- Hf2 N2 Ti1 in P2/m: PW91 calculated band gap 0.0 eV
- NiAs-type MgTe: r2SCAN calculated widest gap near the Fermi level 1.404 eV, calculated gap between filled and empty levels 1.404 eV; vs experimental value: MgTe (phase not stated): band gap = 3.49 eV
- Cd3 N4 W1 in Pmn21: r2SCAN (remark: doubtful) hole mass (harmonic mean over directions) 1.315 m_e
- O6 Sn1 Sr2 Zr1 in I4/m: r2SCAN mean electron effective mass 0.53 m_e
- N3 Nb1 Ti1 Zr1 in Imm2: PBE (remark: doubtful: it includes the strain energy of another functional's geometry) formation energy -1.4 eV/atom
- O3 Sr1 Ti1 in Amm2: PBEsol calculated widest gap near the Fermi level 1.913 eV, calculated gap between filled and empty levels 1.913 eV; vs experimental value: O3 Sr1 Ti1 (Pm-3m): band gap = 3.2 eV (bulk)
- C4 Ge1 Pb1 Si4 Sn2 in Cm: MS2 density of states within about 0.4 eV of the Fermi level 0.171 states/eV per atom
- In2SeS in P4/mmm: PBEsol density of states within about 0.4 eV of the Fermi level 0.444 states/eV per atom, highest zone-centre vibration of the computed cell 175.8 cm⁻¹, energy of mixing from InSe and InS in the Fm-3m structure 9.043 meV/atom
- C6 Cr1 Ta3 V2 in P-6: PBE volume 11 Å³/atom
- Pt2Ni2Pd in Cm: EAM (force field) transverse speed of sound in a polycrystal 1.918 km/s, elastic Debye temperature 273.0 K
- Ga1 Zr2 in I4/mcm: r2SCAN density of states within about 0.2 eV of the Fermi level 0.849 states/eV per atom
- S2 W1, substitutional P on the S site (P_S) in a sheet, 1/24 substitution: PBEsol lattice constant a 3.153 Å, height between the outermost atoms 3.174 Å, mean distance from the doped site to its 3 nearest neighbours 2.423 Å, change in area per atom 0.444 %
- Na1 Sb1 Se1 Te1 in P2/m: LDA calculated band gap 0.4 eV
- Cl2 N2 Nb1 W1 in Cm, isolated sheet, 1-layer: PBE+D3(BJ) density of states within about 0.2 eV of the Fermi level 0.293 states/eV per atom
- Ag3 Cl5 Na2(010) slab in C2/m, t_film = 7.9 Å: PBEsol surface energy 0.3 J/m2
- Al3 As1 Sb2 in P3m1: r2SCAN+rVV10 calculated widest gap near the Fermi level 0.750 eV, calculated gap between filled and empty levels 0.750 eV